DFT results

## Mg2Cd3ZnSe6 in P-4m2
DFT-PBEsol results
formation energy from the elements: -0.8 eV atom⁻¹

## ordered Mg<sub>0.5</sub>Cd<sub>0.5</sub>Se in No. 160
AM05 results
remark: doubtful: it includes the strain energy of another functional's geometry
formation energy from the elements: -0.9 eV atom⁻¹

## FrCsTiCl<sub>6</sub> in No. 216
PET-MAD-S 1.6+D3(BJ) (machine-learned potential) results
formation energy from the elements: -2.2 eV atom⁻¹

## Sr<sub>2</sub>ZnO<sub>3</sub> in No. 62
DFT-HSE06 results
formation energy from the elements: -2.3 eV atom⁻¹